Calculated properties

amorphous Si52Li23B16La9 oxide / r2SCAN+rVV10 (remark: a learned potential made the glass; this method failed its lab check; its conductivities tend to be low) / diffuson thermal conductivity (Allen-Feldman) at 300 K: 0.764 W/(m K) / thermal diffusivity at 300 K: 0.379 mm²/s
a-Ge₀.₀₇Te₀.₃₈Se₀.₅₅ / r2SCAN+rVV10 (remark: a learned potential made the glass; this method failed its lab check; its conductivities tend to be low) / diffuson thermal conductivity (Allen-Feldman) at 300 K: 0.132 W/(m K) / thermal diffusivity at 300 K: 0.108 mm²/s
a-Zn₀.₇Sn₀.₁₈In₀.₁₂O₁.₂₄ / r2SCAN+rVV10 (remark: a learned potential made the glass; this method failed its lab check; its conductivities tend to be low) / diffuson thermal conductivity (Allen-Feldman) at 300 K: 0.802 W/(m K) / thermal diffusivity at 300 K: 0.300 mm²/s
a-Si-H (12 at.% H, balance Si, ρ = 2.099 g/cm³) / r2SCAN+rVV10 (remark: a learned potential made the glass; this method failed its lab check; its conductivities tend to be low) / diffuson thermal conductivity (Allen-Feldman) at 300 K: 0.645 W/(m K) / thermal diffusivity at 300 K: 0.402 mm²/s
amorphous Si82La12Al6 oxynitride with 48% N / r2SCAN+rVV10 (remark: a learned potential made the glass; this method failed its lab check; its conductivities tend to be low) / diffuson thermal conductivity (Allen-Feldman) at 300 K: 0.953 W/(m K) / thermal diffusivity at 300 K: 0.481 mm²/s
a-HfLaAlOxNy (Hf:La:Al = 50:34:16, O:N = 79:21) / r2SCAN+rVV10 (remark: a learned potential made the glass; this method failed its lab check; its conductivities tend to be low) / diffuson thermal conductivity (Allen-Feldman) at 300 K: 0.744 W/(m K) / thermal diffusivity at 300 K: 0.329 mm²/s
amorphous Si50H40N10 at 1.798 g/cm³ / r2SCAN+rVV10 (remark: a learned potential made the glass; the alloy has partly unmixed; this method failed its lab check; its conductivities tend to be low) / diffuson thermal conductivity (Allen-Feldman) at 300 K: 0.414 W/(m K) / thermal diffusivity at 300 K: 0.252 mm²/s
a-Ge₀.₂₁As₀.₄₆Se₀.₃₃ / r2SCAN+rVV10 (remark: a learned potential made the glass; this method failed its lab check; its conductivities tend to be low) / diffuson thermal conductivity (Allen-Feldman) at 300 K: 0.157 W/(m K) / thermal diffusivity at 300 K: 0.110 mm²/s
a-B-H-N (27 at.% H and 27 at.% N, balance B, ρ = 2.363 g/cm³) / r2SCAN+rVV10 (remark: a learned potential made the glass; the glass is under strong stress; this method failed its lab check; its conductivities tend to be low) / diffuson thermal conductivity (Allen-Feldman) at 300 K: 1.45 W/(m K) / thermal diffusivity at 300 K: 0.621 mm²/s
a-Zn₀.₇₅Hf₀.₂₅O₁.₂₅ / r2SCAN+rVV10 (remark: a learned potential made the glass; this method failed its lab check; its conductivities tend to be low) / diffuson thermal conductivity (Allen-Feldman) at 300 K: 0.781 W/(m K) / thermal diffusivity at 300 K: 0.288 mm²/s
a-Al₀.₄₆K₀.₂₅Si₀.₁₆Sr₀.₁₃O₁.₂₆₅ / r2SCAN+rVV10 (remark: a learned potential made the glass; this method failed its lab check; its conductivities tend to be low) / diffuson thermal conductivity (Allen-Feldman) at 300 K: 0.698 W/(m K) / thermal diffusivity at 300 K: 0.365 mm²/s
amorphous In73Si14W13 oxide / r2SCAN+rVV10 (remark: a learned potential made the glass; this method failed its lab check; its conductivities tend to be low) / diffuson thermal conductivity (Allen-Feldman) at 300 K: 0.663 W/(m K) / thermal diffusivity at 300 K: 0.281 mm²/s